Computed values

| crystal | case | functional | remark | integrated s spin density within the atom's PAW sphere [electrons] | p component of the local spin magnetization in the PAW sphere [electrons] | atomic d spin population ρ$_{d}$ within the PAW radius [electrons] |
|---|---|---|---|---|---|---|
| amorphous phase of InGaZnO$_{4}$ (270 K/ps quench) | In atom (neighbours O at 2.11, 2.20, 2.22 and 2.49 Å; nearest metal Zn at 2.80 Å; 3.05 Å from the defect) with the most spin in its sphere at an O vacancy holding one H (charge 0; as H on metal; the missing O was bonded to 2 In and 2 Zn; nearest metals Zn at 1.7 Å, Zn at 1.7 Å, In at 2.7 Å, Ga at 3.0 Å and In at 3.2 Å) | DFT-r2SCAN | a learned potential made the glass; the structure isn't a minimum in HSE06; it may ionize in a larger cell; this form is never the stable one in HSE06 | 0.178 | 0.078 | 0.000 |